| compound | symmetry | theory | Voigt–Reuss–Hill shear modulus [GPa] | VRH-averaged elastic modulus E [GPa] |
|---|---|---|---|---|
| ordered Sc0.875Al0.125N | Cmmm | PET-OMAD-S (machine-learned potential) | 160.6 | 380.1 |